Computed values

monoclinic Cr1 Pa8 S17 (space group C2/m) / r²SCAN / maximum ρλ over the transport axes: 271 ×10⁻¹⁶ Ω m² / spin polarization of the current: 100 %
SrCa2ZnSe4 (space group Cmcm) / r2SCAN+rVV10 / mean atoms-in-molecules (AIM) basin volume for Sr: 20.2 Å3 / mean atoms-in-molecules (AIM) basin volume for Ca: 13.6 Å3 / mean atoms-in-molecules (AIM) basin volume for Zn: 13.9 Å3 / mean atoms-in-molecules (AIM) basin volume for Se: 36.5 Å3
tetragonal Ag3 Au1 La2 Zn4 (space group P4̄m2) / r²SCAN (remark: elastically unstable) / calculated density: 8.42 g/cm³
rhombohedral Br1 O1 Pa1 (space group R3̄m) / r2SCAN+rVV10 / mean Bader charge on protactinium atoms: 2.07 e / mean Bader charge on oxygen atoms: -1.41 e / mean Bader charge on bromine atoms: -0.67 e